Computed values

freestanding (101)-oriented tetragonal Hf₀.₅Zr₀.₅O₂ (P42/nmc) thin film with a thickness of 6 cation layers, indexed on a 3.6 × 3.6 × 5.2 Å cell, Hf and Zr in alternate planes, with 2 H2O taken up on each face, doped with 1 La for Hf and 1 interstitial H per 45 Å² cell, dopants in the second cation layer at the face with the higher vacuum level before doping / r²SCAN+rVV10 (remark: not checked against measurements; sensitive to the arrangement of H) / mean bond-vector displacement upon doping in cation plane 1, counted from the undoped film's higher-vacuum-level face 0.31 Å / mean bond-vector displacement upon doping in cation plane 2, counted from the undoped film's higher-vacuum-level face 0.36 Å / mean bond-vector displacement upon doping in cation plane 3, counted from the undoped film's higher-vacuum-level face 0.13 Å / mean bond-vector displacement upon doping in cation plane 4, counted from the undoped film's higher-vacuum-level face 0.03 Å / mean bond-vector displacement upon doping in cation plane 5, counted from the undoped film's higher-vacuum-level face 0.01 Å / mean bond-vector displacement upon doping in cation plane 6, counted from the undoped film's higher-vacuum-level face 0.01 Å
one Ti atom adsorbed on a monolayer of h-BN / rev-vdW-DF2 (remark: the same calculation in r2SCAN+rVV10 missed its lab check on metal adatoms) / adsorption energy relative to the free atom (negative = bound) -0.927 eV
cubic C in #227, magnesium–tin defect pair (Mg_C–Sn_C), charge +2, spin 1, about C3v symmetry, nucleus: C with 3 C at 1.49 to 1.62 Å, 1 Mg at 1.87 Å and 1 Sn at 2.29 Å, 3.1 Å from the atom with the most spin, mean of 3 alike / HSE06 (remark: probably depends on the cell's size) / smallest-magnitude principal component of the carbon-13 HFC tensor 10.8 MHz / principal ¹³C hyperfine coupling constant of intermediate magnitude 10.9 MHz / principal ¹³C hyperfine coupling constant of largest magnitude 41.3 MHz / part of the ¹³C hyperfine constant a_iso due to core-electron spin polarization -12.0 MHz
rearranged form of bare monoclinic HfO2(001), then modified (O replaced by 2 F: 8.5 per nm²), recoil ejection of HfF5 from the surface, kick along the outward normal to the group HfF5 as a whole with ligands that it shared with its neighbours, which has 1 Hf-O, 1 Hf-F and 5 F-Hf bonds to the surface and whose Hf lies 1.57 Å below the highest atom, 1.06 nm² cell at 0 K, one trajectory after a recoil of 9.425 eV / r²SCAN molecular dynamics (remark: may be off, as the trajectory didn't conserve energy well) / θ of ejected HfF₄ (from the normal, on clearing the surface) 34 degrees / in-plane centre-of-mass kinetic energy of the HfF₄ group as it comes free 0.30 eV / rotation-vibration kinetic energy of the HfF₄ fragment as it breaks free of the surface 0.80 eV / total kinetic energy of the slab atoms at the moment the HfF₄ comes clear 1.90 eV / Δr_max of the slab atoms as the ejected HfF₄ comes clear 1.29 Å
wurtzite AlN in #186, calcium–magnesium defect pair (Ca_Al–Mg_Al), charge 0, spin 1, about Cs symmetry, nucleus: Mg with 4 N at 2.00 to 2.06 Å, part of the defect, 3.3 Å from the atom with the most spin / HSE06 (remark: the ground state is unsure) / ²⁵Mg quadrupolar coupling constant CQ 8.45 MHz / η 0.06 / net spin within the atom's Voronoi cell -0.002 electrons / PAW-sphere s spin population of the atom -0.002 electrons / Np↑ − Np↓ in the atom's PAW sphere -0.001 electrons / d-orbital spin population in the atom's PAW sphere 0.002 electrons
a-Al₂O₃/a-In₃GaZn₂O₈ stack, Al atom (bonded to 4 O at 1.73 to 1.83 Å; 2.4 Å from the defect's centre; 0.8 Å into the amorphous Al2O3 from the interface) at an O vacancy with added H (charge +3; 1.2 Å into the amorphous In3GaZn2O8 from the interface) in a stack / r²SCAN ΔSCF on HSE06 geometries (remark: atoms' shifts narrowly missed their lab check; one small model of the interface; includes a wider rearrangement of the stack; atoms move off their sites; the passivant doesn't stay bonded at the defect; the frozen core made Al's shifts 12% off in test molecules) / Al 2p core-level shift relative to the same atom in the defect-free structure 1.97 eV
InP in F-43m, P vacancy at the perfect screw dislocation, Burgers vector 1/2⟨110⟩, line along ⟨110⟩, core structure: glide set, reconstructed with a double period, one defect per 16.7 Å of line / r2SCAN (remark: this method missed its lab check in Si; may include the metastable core's own relaxation) / defect–dislocation binding energy at EF = EV + 0.25 eV, positive for attraction 1.57 eV / defect–dislocation binding energy at EF = EV + 0.93 eV, positive for attraction 1.82 eV
freestanding (0001)-oriented film of wurtzite GaN (P63mc, 7 cation layers thick), 2×2 cell, adsorbates: OH⁻ (positive face) and H⁺ (negative face), coverage 3 per 35 Å² on each face / one-shot HSE06 on r²SCAN+rVV10 orbitals and geometries (remark: not checked against measurements; sensitive to the arrangement of H; the k-mesh can miss a band edge) / electron affinity E_vac − EC (bulk EC, surface with positive bound polarization charge) 2.58 eV / depth of the bulk conduction band minimum below the vacuum level of the negative polar face 1.62 eV
GaAs (110) (bare starting surface, added chlorine coverage 3.0 nm⁻²), recoil ejection of As from the surface, kick along the outward normal to the As atom, which has 2 As-Ga and 1 As-As bonds to the surface and lies 0.50 Å below the highest atom, 1.35 nm² cell at 0 K / PBEsol on r²SCAN geometries (remark: not checked against measurements) / unrelaxed removal energy of neutral As (all atoms fixed) 5.39 eV
amorphous Ga-Zn oxide (Ga:Zn = 1:5), Ga atom (with a share of the trapped electrons; neighbours O at 1.91, 1.97 and 1.97 Å; nearest metal Zn at 2.44 Å; 1.59 Å from the defect) at an O vacancy (charge 0; the missing O was bonded to 1 Ga and 3 Zn; nearest metals Ga at 1.6 Å, Zn at 1.7 Å, Zn at 2.6 Å, Zn at 2.8 Å and Ga at 3.2 Å) / HSE06 on r²SCAN geometries (remark: such values missed their lab check; a learned potential made the glass) / ⁷¹Ga QCC (C_Q) -28.8 MHz / quadrupole asymmetry parameter η 0.66
a-In–Ga–Zn–O with cation ratio In:Ga:Zn = 2:1:3, O atom (bonded to 2 In and 2 Zn; 2.94 Å from the defect) at an O vacancy with one H 2.2 Å away (charge -1; as H on metal; the missing O was bonded to 1 Ga and 2 Zn; the metals nearest to the vacant site are In at 1.6 Å, In at 1.8 Å, Ga at 2.5 Å, Zn at 2.6 Å and Zn at 3.2 Å) / r2SCAN (remark: such values missed their lab check; a learned potential made the glass; the structure isn't a minimum in HSE06; metals trap two of the electrons, and in HSE06 such forms are almost never as stable as charge +1; includes a lasting rearrangement of the glass) / C_Q (e²qQ/h) of ¹⁷O 2.00 MHz / quadrupole asymmetry parameter η 0.70
amorphous In-Zn-O with In:Zn = 2:1, In atom (with a share of the trapped electrons; neighbours O at 2.13, 2.18, 2.20 and 2.23 Å; nearest metal In at 2.85 Å; 1.86 Å from the defect) at an O vacancy holding one H (charge -1; as H on metal; the missing O was bonded to 3 In; nearest metals In at 1.9 Å, In at 2.0 Å, In at 2.7 Å, Zn at 3.0 Å and Zn at 3.1 Å) / r2SCAN (remark: a learned potential made the glass; it may ionize in a larger cell; metals trap two of the electrons, and in HSE06 such forms are almost never as stable as charge +1) / excess s-electron population in the atomic sphere over that of the same atom in the absence of the defect 0.10
a Zn vacancy with added 2 H near the interface of amorphous Al2O3 on ZnO(11-20), 2.3 Å into the ZnO from interface 1 / HSE06 (remark: one site in one model; the defect moves or rebonds away from this site; not checked against measurements) / binding energy (positive if bound) relative to 2 separate atoms of interstitial H 5.5 Å into the ZnO (Fermi level at the VBM of ZnO) 2.09 eV
gas-phase dissociative electron attachment e⁻ + SbH2(OtBu) → SbH(OtBu)⁻ + H / B2GP-PLYP-D3(BJ)//ωB97X-D3(BJ) (remark: not checked against measurements) / thermochemical threshold at 0 K 1.44 eV
α-cristobalite SiO2(101) with 4.9 single silanols per nm², band of the O-H stretch of OH bonded to Si (one mode per cell) at the reacting site before the step O-SiMe3* + ZrCl4 → O-ZrCl3* + SiMe3Cl (earlier: SiMe3(NMe2) binds at O-H and loses NMe2 as HNMe2), 1.6 nm² cell / r²SCAN+rVV10 (remark: not checked against measurements) / out-of-plane IR intensity per cell 31 km/mol
beta-Ga₂O₃, magnesium–magnesium defect pair (Mg_Ga–Mg_Ga), charge 0, spin 1, on the Ga site with 4 O at a mean 1.84 Å and the Ga site with 6 O at a mean 2.00 Å, about C1 symmetry, nucleus: O with 3 Ga at 1.87 to 2.02 Å, 3.96 Å from the atom with the most spin / HSE06 / Np↑ − Np↓ in the atom's PAW sphere 0.218 electrons
a-In–Ga–Zn–O with cation ratio In:Ga:Zn = 1:1:2, O atom (bonded to 2 In and 2 Zn; 3.26 Å from the defect) at an O vacancy (charge 0; the missing O was bonded to 2 In and 1 Ga; nearest metals Ga at 1.5 Å, In at 1.7 Å, In at 2.2 Å, Ga at 3.3 Å and Ga at 3.5 Å) / r2SCAN (remark: such values missed their lab check; a learned potential made the glass) / C_Q (e²qQ/h) of ¹⁷O 2.01 MHz / quadrupole asymmetry parameter η 0.79
Ge dangling bond with three Ge back-bonds in the near-interface region of Ge(001) covered by HfO₂, 0.7 Å into the Ge from interface 2, the lower (001) face of Ge against HfO2, total charge 0, reaction: Ge• + HF → Ge-F + H / RPBE (remark: one path at one site in one model; the released atom ends up bonded, not free; not checked against measurements) / IS energy referenced to the separated reactants, neutral dangling bond and gas-phase HF -0.28 eV / ΔETS vs. DB⁰ + HF(g) -0.28 eV
amorphous Ga-Zn-O with Ga:Zn = 5:1, Ga atom (bonded to 4 O; 3.97 Å from the defect) (the higher in coupling of 2 such) at an O vacancy (charge 0; the missing O was bonded to 3 Ga and 1 Zn; nearest metals Ga at 1.6 Å, Ga at 1.8 Å, Ga at 2.1 Å, Zn at 2.7 Å and Ga at 3.5 Å) / LAK on r²SCAN geometries (remark: such values missed their lab check; a learned potential made the glass) / ⁷¹Ga QCC (C_Q) 24.3 MHz
HfZrO₄ in #7, nitrogen–titanium defect pair (N_O–Ti_Hf), polar orthorhombic phase, Hf and Zr in alternate (001) planes, charge 0, spin 1/2, on the O site with 2 Hf and 1 Zr at a mean 2.11 Å, about C1 symmetry, nucleus: Ti with 1 N at 1.94 Å and 6 O at 2.02 to 2.32 Å, part of the defect, 1.94 Å from the atom with the most spin / DD-PBE0 on HSE06 geometries (remark: not checked against measurements; this charge is never the stable one) / nuclear quadrupole coupling constant CQ of ⁴⁷Ti 32.3 MHz
diffusion of the interstitial C along the Σ7 (321)[-111] symmetric tilt grain boundary in CsCl-type NiAl / PBEsol (remark: not checked against measurements) / ΔEm ([1̄11]) 1.07 eV / ΔEm ([14̄5]) 2.28 eV / lowest-direction migration energy relative to bulk 0.64 eV / migration barrier in the easiest direction minus the bulk's, plus the segregation energy -1.11 eV
clean (110) surface of molybdenum, C atom (bonded to 3 H and F) of intact adsorbed CH3F, areal coverage of 0.89 per square nanometer / r²SCAN on r²SCAN+rVV10 geometries / ground-state partial charge on C from Bader analysis 0.45 e / final-state partial charge on C from Bader analysis, including the charge of the core hole -0.63 e / ΔN_Bader of the adsorbate (core-hole state minus ground state, overestimates charge transfer) 0.57
manganese substituted for ruthenium at the coincidence-site-lattice (CSL) interface of RuAl(110) and Ti(0001), solute coverage 1 atom per 1.26 nm², 10:18 coincidence cell, 5.3° rotation, Ti strained -2.2% and -4.2% / PBEsol (remark: the same calculation in r2SCAN missed its lab check; an idealized interface, with no sites tried inside the Ti; the conductor would break within itself first) / Rice-Wang change in cleavage work per impurity atom (negative when embrittling), impurity left on the RuAl side of the cleaved interface -0.44 eV
Cu transport along the (112̄2)/[11̄00] symmetric tilt grain boundary in hexagonal close-packed Ru / RPBE (remark: the same calculation in r2SCAN missed its lab check) / relative stability of substitutional Cu (energy above the lowest-energy Cu state there) 0.00 eV / energy of the Cu_Ru–V_Ru pair relative to the most stable Cu state there 1.99 eV